{"compound": "ZnB2O4", "space_group": "C2/c", "system": "(010) surface, ending in Zn over 2 O, from the bulk band edges", "method": "hybrid DFT (HSE06)", "electron affinity [eV]": 1.5}